At the HSE12s level, the (100) face of SrIr2SnSb (space group P4/nmm) (8.8 Å film) shows a theoretical Eg of 0.00 eV. According to DFT-PBEsol, CaAs (space group P-62m) has a theoretical Eg of 0.00 eV. At the DFT-PBEsol level, a film with its surfaces parallel to the (11-20) planes of NaTiS2 (about 10 Å thick, with Li for the outermost Na) shows a theoretical Eg of 0.00 eV. According to HISS+SOC, the (100) face of Cs2CuAuBr6 (space group I4/mmm) (3.8 Å film) has a theoretical Eg of 2.01 eV. At the DFT-HSE06 level, a film with its surfaces parallel to the (001) planes of Nb2W (about 10 Å thick, with Ta for the outermost Nb) shows a theoretical Eg of 0.00 eV. According to DFT (LDA), the (10-11) face of TiAu3Zn3 (space group R-3) (11.0 Å film) has a theoretical Eg of 0.00 eV. At the DFT-HSE06 level, Sn (space group Cmcm) (remark: doubtful) shows a theoretical Eg of 0.42 eV. In experiments on Sn (α, Fd-3m), the band gap is 0.0 eV (300 K). According to DFT-HSE06, CdPbAsSb (space group Cm) has a theoretical Eg of 0.00 eV.